Computed values

Crystal; Symmetry; Theory; Enthalpy of formation [eV/atom]
Ca6PtAg; Amm2; DFT (r2SCAN); -0.40
Fe13Si2; P-1; DFT (r2SCAN); -0.12
CaLa2CoSn; P4/mmm; DFT (r2SCAN); -0.36
NaBaMoN3; C2/c; DFT (r2SCAN); -0.78
Li7SbO6; P1; DFT (r2SCAN); -2.02
TaRhGa; P-6m2; DFT (r2SCAN); -0.54
Ru3Ir; Pmmn; DFT (r2SCAN); -0.06
Bi24B2O39; P1; DFT (r2SCAN); -1.36
Zr5GeBi2; Pbam; DFT (r2SCAN); -0.52
Sr2CrN3; P-1; DFT (r2SCAN); -1.09
Li2SrNiH8; P-3m1; DFT (r2SCAN); -0.36
NiAuSb4; P21/c; DFT (r2SCAN); -0.12
VPd3Pt; Cmcm; DFT (r2SCAN); -0.31
LaNi3In2; P-62m; DFT (r2SCAN); -0.34
K2TcN3; Cmcm; DFT (r2SCAN); -0.32
Cs2OsBr5Cl; I4mm; r²SCAN+rVV10; -1.21
C13H13ClN4O7; P-1; r²SCAN+rVV10; -0.17
RaYCuFeO5; P4mm; r²SCAN+U; -2.44
Ra2MgSb2; Ibam; r²SCAN+rVV10; -1.07
ScPd2Zn; I4/mmm; DFT (r2SCAN); -0.81
Sc4Ta2In3N3; C2/c; DFT (r2SCAN); -1.15
UBN; Cmcm; DFT (r2SCAN); -1.22
Y2Ir3Sn5; Cmc21; DFT (r2SCAN); -0.68
Mg6Ni7Al16; Fm-3m; DFT (r2SCAN); -0.40